Computed values

optB88-vdW//rev-vdW-DF2 run on CH₂CCHCC adsorbed on the Al/Ni-terminated NiAl(110) surface (remark: the same calculation in rev-vdW-DF2 missed its lab check) finished: formation energy (against CH4(g) and H2(g)) = 6.88 eV